{"compound": "MgPdPtZn", "space_group": "#216", "method": "r²SCAN", "L* (CIELAB colour)": 81, "CIELAB a* (+ red, − green)": 2, "b* value": 6, "CIELAB chroma": 6}